Calculated properties

Compound, Symmetry, Functional, Lowest zone-center optical phonon frequency (negative if imaginary) [cm-1]
ordered PdGe₀.₅Si₀.₅, No. 31, PET-OMAD-S (machine-learned potential), 94.72
ordered InTe₀.₅Se₀.₅, No. 160, r²SCAN+D4, 37.02